Calculated properties

interstitial hydrogen in amorphous indium gallium zinc oxide (In:Ga:Zn = 3:1:2) by r2SCAN + transition-state theory (remark: a learned potential made the glass; the activation energy is too high, to judge by measurements) => standard deviation among samples of the activation energy of the defect diffusivity D, charge +1, 100 to 400 °C 0.21 eV
interstitial hydrogen in amorphous indium gallium zinc oxide (In:Ga:Zn = 1:1:2) by HSE06 (relaxed in HSE06) + transition-state theory with r2SCAN prefactors (remark: a learned potential made the glass; the activation energy is too high, to judge by measurements) => standard deviation among samples of the activation energy of the defect diffusivity D, charge +1, 100 to 400 °C 0.17 eV
interstitial H in amorphous Ga-Zn-O with an Ga/Zn atomic ratio of 2/1 by HSE06 + transition-state theory with r2SCAN prefactors (remark: a learned potential made the glass; the activation energy is too high, to judge by measurements) => standard deviation among samples of the activation energy of the defect diffusivity D, charge +1, 100 to 400 °C 0.12 eV
an O vacancy in amorphous In-Zn oxide (In:Zn = 1:3) by r2SCAN + transition-state theory (remark: a learned potential made the glass; not checked against measurements) => standard deviation among samples of the activation energy of the defect diffusivity D, charge +2, 100 to 400 °C 0.26 eV
vacant O site in amorphous In–Ga oxide (In:Ga = 3:1) by HSE06 + transition-state theory with r2SCAN prefactors (remark: a learned potential made the glass; not checked against measurements) => standard deviation among samples of the activation energy of the defect diffusivity D, charge +2, 100 to 400 °C 0.21 eV
interstitial H in amorphous In-Ga-Zn oxide (In:Ga:Zn = 2:1:2) by r2SCAN + transition-state theory (remark: a learned potential made the glass; the activation energy is too high, to judge by measurements) => standard deviation among samples of the activation energy of the defect diffusivity D, charge +1, 100 to 400 °C 0.18 eV
interstitial hydrogen in amorphous indium gallium zinc oxide (In:Ga:Zn = 2:3:1) by DD-PBE0 + transition-state theory with r2SCAN prefactors (remark: a learned potential made the glass; the activation energy is too high, to judge by measurements) => standard deviation among samples of the activation energy of the defect diffusivity D, charge +1, 100 to 400 °C 0.13 eV
interstitial H in amorphous In2O3 by HSE06 + transition-state theory with r2SCAN prefactors (remark: a learned potential made the glass; the activation energy is too high, to judge by measurements) => standard deviation among samples of the activation energy of the defect diffusivity D, charge +1, 100 to 400 °C 0.09 eV
oxygen vacancy (V_O) in amorphous indium gallium zinc oxide with In:Ga:Zn = 2:1:1 by DD-PBE0 + transition-state theory with r2SCAN prefactors (remark: a learned potential made the glass; not checked against measurements) => standard deviation among samples of the activation energy of the defect diffusivity D, charge +2, 100 to 400 °C 0.22 eV
interstitial H in amorphous Ga-Zn-O with an Ga/Zn atomic ratio of 1/5 by HSE06 + transition-state theory with r2SCAN prefactors (remark: a learned potential made the glass; the activation energy is too high, to judge by measurements) => standard deviation among samples of the activation energy of the defect diffusivity D, charge +1, 100 to 400 °C 0.18 eV
oxygen vacancy (V_O) in amorphous indium gallium zinc oxide with In:Ga:Zn = 1:1:4 by HSE06 + transition-state theory with r2SCAN prefactors (remark: a learned potential made the glass; not checked against measurements) => standard deviation among samples of the activation energy of the defect diffusivity D, charge +2, 100 to 400 °C 0.14 eV
oxygen vacancy (V_O) in amorphous indium gallium zinc oxide with In:Ga:Zn = 1:4:1 by DD-PBE0 + transition-state theory with r2SCAN prefactors (remark: a learned potential made the glass; not checked against measurements) => standard deviation among samples of the activation energy of the defect diffusivity D, charge +2, 100 to 400 °C 0.36 eV